DFT results

* Hf₃C₂O (102̄) (C2/m, #12): r2SCAN+rVV10 vacuum work function 2.6 eV
* Y₂AlGe₂Si (101) (Pnma, #62): r²SCAN vacuum work function 3.1 eV
* GdIr (Cmcm), (101) surface: r²SCAN vacuum work function 3.8 eV
* Zr5In4Al (P4/m), (310) surface: r²SCAN vacuum work function 3.9 eV
* YTaN₂ (yttrium tantalum nitride) (Pnma, #62), (102)-oriented surface: r²SCAN vacuum work function 2.5 eV
* intermetallic V₁₃Re₂ (104) (P1̄, #2): r²SCAN vacuum work function 3.7 eV
* SrPd4Sb2 (P42/mnm), (210) surface: r²SCAN vacuum work function 3.5 eV
* intermetallic Nb₂VCo₃ (213̄0) (P6₃/mmc, #194): r²SCAN vacuum work function 4.2 eV
* La4C5Cl2 (C2/m), (001) surface: r²SCAN vacuum work function 2.6 eV
* CaPtGe (calcium platinum germanide) (Pnma, #62), (201)-oriented surface: r²SCAN vacuum work function 3.3 eV
* Fe3Co4 (I4/mmm), (105) surface: r²SCAN vacuum work function 4.6 eV
* intermetallic ZrNiIr (213̄0) (P6₃/mmc, #194), no spin: r²SCAN vacuum work function 3.9 eV